r²SCAN+U run on Na5GdMo4O16 (sodium gadolinium molybdenum oxide) [I41/a] finished: shear modulus = 23 GPa, Young's modulus = 61 GPa
r2SCAN run on intermetallic Fe2Co3Al [P-3m1] finished: shear modulus = 123 GPa, Young's modulus = 307 GPa